Calculated properties

Compound & Symmetry & System & Method & Calculated band gap [eV] \\
\hline
AgGe2Te3 & C2/c & (010) in-plane biaxial strain of -1% & DFT (LDA) & 0.00 \\
HfZrS2Se2 & Cm & - & DD-RSH-CAM & 1.45 \\
Zn3InAlSe6 & R3 & (0001) in-plane biaxial strain of -1.5% & hybrid DFT (HSE06) & 2.42 \\
AgCu2AsS4 & Pmn21 & - & hybrid DFT (HSE06) & 1.35 \\